Calculated properties

Crystal	Symmetry	Method	Wavenumber of the lowest-lying optical phonon at the Brillouin zone centre (negative if imaginary) [cm^-1]
In3BP4	Amm2	PET-OMat-S (machine-learned potential)	29.71